Calculated properties

hexagonal Gd2O2S [P-3m1] was studied in DFT (PBE), where its net magnetization equals 0.00 μB per atom.